Simulation summary

Crystal; Space group; System; Method; Remark; Result
cubic gallium arsenide; -; Au_Ga, charge 0, spin 1, about C3v symmetry, nucleus: Ga with 4 As at 2.45 to 2.47 Å, 3.99 Å from the atom with the most spin, mean of 6 alike; DD-PBE0 on HSE06 geometries; "the ground state is unsure; sensitive to the k-mesh"; spin density integrated over the atom's Voronoi cell 0.019 electrons
D0₂₃-ZrAl3(110) (Al-terminated) with an adlayer of Br atoms; -; 1.47 nm² cell; r2SCAN+rVV10//rev-vdW-DF2; not checked against measurements; "average formation energy per adsorbate at a coverage of 0.7 nm⁻², relative to gas-phase Br2 -2.54 eV; average formation energy per adsorbate at a coverage of 2.7 nm⁻², relative to gas-phase Br2 -2.44 eV; average formation energy per adsorbate at a coverage of 4.1 nm⁻², relative to gas-phase Br2 -2.33 eV; average formation energy per adsorbate at a coverage of 5.4 nm⁻², relative to gas-phase Br2 -2.23 eV; average formation energy per adsorbate at a coverage of 6.8 nm⁻², relative to gas-phase Br2 -2.16 eV; average formation energy per adsorbate at a coverage of 8.2 nm⁻², relative to gas-phase Br2 -2.04 eV"
OH-terminated amorphous Ta2O5 (4.7 OH nm⁻²); -; "O atom (in C2H3O2; bonded to C, and to Ta of the surface) of reacted acetic acid (split into C2H3O2 (on Ta) and H (on O)), coverage 0.79 per nm²"; r2SCAN ΔSCF on r2SCAN+rVV10 geometries; "its lab check passed, but had no case like this; one small patch, and a learned potential made the glass; the surface is metastable, as it has a lower form; other products may be lower"; "BE(O 1s) relative to E_vac of the surface prior to adsorption (single-line experimental calibration) 536.41 eV; ΔE_B(O 1s) relative to the substrate line 1.18 eV; O 1s BE shift from the substrate line (initial-state part only) 0.18 eV; O 1s final-state shift vs. the substrate line 1.00 eV"
clean rutile SnO2(110); -; ordered monolayer of the phosphonic acid C6H6F9O3P (R-PO(OH)2 → RPO3H* + H*, R = 1H,1H,2H,2H-perfluorohexyl, H* on a surface anion), 1.86 molecules per nm², 2 per cell; rev-vdW-DF2; "this kind of calculation missed its lab check; sensitive to the slab's thickness; protons moved, so the layer isn't quite the equation's product"; d_SAM (top uncoated-surface atom to top adsorbate atom, excl. H) 5.5 Å
InGaZnO4 (IGZO); P2/m; F_i-Li_Zn associate, with its cations ordered, net spin 2 μB at charge 0 and 1 μB at charge -1; HSE; the same atoms are lower as another defect; "mass-weighted atomic displacement between the relaxed 0 and -1 charge states 3.68 amu^½ Å; ΔR_max between charge states 0 and -1 0.23 Å"
wurtzite GaN with Mg on 8.33% of the cation sites and Hf on 8.33% of the cation sites; -; (0001) film at -2% biaxial strain, one quasi-random Ga40Mg4Hf4N48 cell, uniform polarization reversal through the layered hexagonal structure; r²SCAN; not checked against measurements; "activation barrier for ferroelectric switching 538.4 meV per formula unit; energy of the switched state relative to the initial state, with the dopant sites unchanged 3.9 meV per formula unit; P_s = ΔP/2 along the c axis 135.1 μC/cm2"
a-SiO2 (4.1 OH/nm²); -; "band of the rock of CH2 bonded to C and Si (mixed with the rock of CH3 bonded to C; rock of CH2 bonded to two C; one mode per cell) at the reacting site before the step O-H* + O-Si(nPr)Cl2* → (O)2Si(nPr)Cl* + HCl (earlier: Si(nPr)Cl3 binds at O-H and loses Cl as HCl), 1.5 nm² cell"; rev-vdW-DF2; "not checked against measurements; one small patch, and a learned potential made the glass"; out-of-plane IR intensity per cell 4.3 km/mol
amorphous multicomponent oxide with In, Ga and Zn cations in a mole ratio of 10:1:1; -; "Ga atom (bonded to 4 O; 3.06 Å from the defect) at two interstitial H from a split H2 (charge 0; as one H on metal and a hydroxyl; the metals nearest to either H are In at 1.9 Å, In at 2.0 Å, In at 2.5 Å, In at 2.6 Å and In at 2.7 Å)"; r²SCAN; "such values missed their lab check; a learned potential made the glass"; "NQCC C_Q for Ga-71 13.7 MHz; EFG tensor asymmetry 0.61"
elementary step cyclo[C(CH)CHCHCHCH]* + O* -> cyclo[C(C)CHCHCHCH]* + OH* on the Rh(100) surface; -; -; RPBE//rev-vdW-DF2; -; ΔE‡ from the separately adsorbed reactants 1.06 eV
3C-SiC; F-43m; Mn on Si's site, neutral, 3 unpaired electrons, 1e20 defects/cm³; r2SCAN + T-matrix and Boltzmann transport; "this method missed its lab check; leaves out scattering by the defect's spin or reorientation; rough, as its electronic state depends on the k-points; rough, as an atom is too loosely held to be harmonic; sensitive to a small gap between the defect's levels"; "average rate of phonon scattering by defects at 2 THz from bond-stiffness changes alone 510 ns⁻¹; average rate of phonon scattering by defects at 3 THz from bond-stiffness changes alone 230 ns⁻¹; average rate of phonon scattering by defects at 4 THz from bond-stiffness changes alone 180 ns⁻¹; average rate of phonon scattering by defects at 6 THz from bond-stiffness changes alone 140 ns⁻¹; average rate of phonon scattering by defects at 8 THz from bond-stiffness changes alone 140 ns⁻¹; average rate of phonon scattering by defects at 12 THz from bond-stiffness changes alone 66 ns⁻¹"
the gas-phase protolysis RuCl4 + N2H4 → Ru(NH2NH)Cl3 + HCl; -; -; ωB97X-D3(BJ); -; "interatomic distance R(Ru-N) of the newly created bond in the first product 1.93 Å; MBO of the newly formed Ru–N bond in product 1 1.57; Hirshfeld charge of Ru in the first product 0.50 e; H-Cl bond length in the second product (bond formed by the reaction) 1.28 Å; Mayer bond index for the H-Cl bond formed in the second product 0.99"
Al3Ru2; I4/mmm; free-standing 0.44 nm thick (110) film, 2 atomic layers; RPBE on rescaled r2SCAN geometries; functionals differ widely on its moments; largest atomic moment, m_max 0.00 μB
Si2CN4 (silicon carbodiimide nitride); Aea2; Zr_C; r2SCAN with HSE06 band edges + a polaron self-interaction correction; -; "no-phonon line energy for electron trapping by the defect in charge state +1 3.70 eV; Franck-Condon shift d_FC for capture of an electron by a center of charge +1 0.67 eV; average phonon energy for electron capture in charge state +1 92 meV; HR factor S, lower limit (e⁻ capture, charge state +1) 7.3; classical barrier height E_b for radiationless electron capture at defect charge +1 3.40 eV; luminescence band width at 300 K for capture of an electron by the defect with charge +1 0.60 eV"
monoclinic hafnium oxide; -; Si_Hf-C_O associate, on the O site with 4 Hf neighbours at a mean 2.20 Å, net spin 1 μB at charge +1 and 0 μB at charge 0; HISS; "it has rearranged away from the named sites; one charge is never the lowest (negative U); such values missed their lab check"; luminescence band width at 0 K for capture of an electron by the defect with charge +1 0.53 eV
interstitial H near the interface of Si2N2O on Si(001); -; 1.0 Å into the Si from interface 1, bonded to 1 Si at charge +1, bonded to 1 Si at charge -1; HSE; one site in one model; "integrated spin density in charge state 0 1 μB; nearest-neighbor distance of the H atom, to Si, charge state 0 1.504 Å; IAO charge of the H atom, charge state 0 -0.16 e; Hirshfeld spin moment of the Si atom carrying the most spin, charge state 0 0.42 μB"
CH2 coadsorbed with acac on Ir(111) (acac preadsorbed at 3.1 nm⁻²); -; 1.61 nm² cell, acac: acetylacetonate; rev-vdW-DF2; "this method missed its lab check on clean surfaces; the layer rearranges into a lower form than its reference; an adsorbed state may be short-lived; the layer has a lower arrangement that the search missed; the search may have missed a lower arrangement of the layer; the clean surface's cell may differ in width"; shift in adsorption energy vs. the clean surface (positive if weaker) 0.33 eV